Q: What does r2SCAN+rVV10+SOC give for Cu2HgBrCl2I in P1 (+0.8% biaxial strain in the (001) plane)?
A: The calculated bandgap energy is 0.57 eV.